Within LAK on r2SCAN geometries, an O atom (bonded to 1 Ga and 2 Zn; to 2 Ga and 1 Zn without the defect; 2.36 Å from the defect) at an O vacancy (charge +2; the missing O was bonded to 2 Ga and 1 Zn; nearest metals Ga at 1.6 Å, Ga at 2.0 Å, Zn at 2.0 Å, Zn at 3.0 Å and Zn at 3.4 Å) in amorphous Ga-Zn oxide (Ga:Zn = 1:1) (remark: such values missed their lab check; a learned potential made the glass; includes a lasting rearrangement of the glass) is found to have an electric quadrupole coupling constant C_Q of the O-17 nucleus of 4.48 MHz.